crystal & space group & method & resistivity–mean free path product along the worst axis [×10⁻¹⁶ Ω m²] \\
\hline
TiMoAl₂ & P4/mmm & DFT (r2SCAN) & 14.4 \\